First-principles data

| Crystal | Symmetry | Theory | Remark | Maximum zone-center phonon frequency (no LO-TO splitting) [1/cm] |
|---|---|---|---|---|
| wurtzite BeS | P63mc | r²SCAN | without LO-TO splitting | 609 |